PBEsol gives Ti3ZnC [P63/mmc] an average DOS within approximately ±0.2 eV of the Fermi level of 0.790 states/eV per atom, a Hill shear modulus of 83.54 GPa, a VRH Young's modulus of 207.0 GPa, a C11 of 276.8 GPa, a C12 of 64.34 GPa and a C13 of 84.29 GPa.
HSE06 gives Ag4RhCu [I422] (on the lattice of Mg4RhCu) an average DOS within approximately ±0.2 eV of the Fermi level of 0.273 states/eV per atom.